Computed values

Crystal	Case	Theory	Remark	Atom-projected weight of As at the conduction band edge EC [%]	Ec(minority spin) − Ec(majority spin) [eV]
2H-phase MoTe2 (P63/mmc) with 1% As-for-Te substitution (dopant concentration 2.6×10²⁰ cm⁻³)	bulk layered crystal, periodic array of neutral dopants, at the undoped r2SCAN+rVV10 lattice, no spin-orbit coupling	TASK on r2SCAN+rVV10 geometries	not checked against measurements	0.1	0.001